Cu2PdGa (space group No. 123) was studied in r2SCAN, where its Cu–Cu nearest-neighbor distance equals 2.61 angstrom and its minimum Pd–Ga interatomic distance equals 2.61 angstrom.
Within r²SCAN+rVV10, C14H10N2O6V (space group No. 2) is found to have a minimum H–O interatomic distance of 0.99 angstrom, a minimum H–C interatomic distance of 1.08 angstrom, a minimum C–O interatomic distance of 1.21 angstrom, a minimum N–C interatomic distance of 1.33 angstrom, a C–C nearest-neighbor distance of 1.36 angstrom and a minimum V–O interatomic distance of 1.59 angstrom.